DFT results

compound, functional, remark, 0 K thermochemical limit for the reaction [eV]
the gas-phase ion-pair formation e⁻ + MnCp(CO)(N2) → MnCp(N2)⁻ (as loosely held pieces) + CO⁺ + e⁻, ωB97M-V//ωB97X-D3(BJ), not checked against measurements; a ground state's spin is unsure, 14.18
the gas-phase dissociative ionization e⁻ + SiH(NMe2)2 → SiH(NMe2) + NMe2⁺ (rearranged) + 2 e⁻, ωB97M-V//ωB97X-D3(BJ), not checked against measurements, 7.82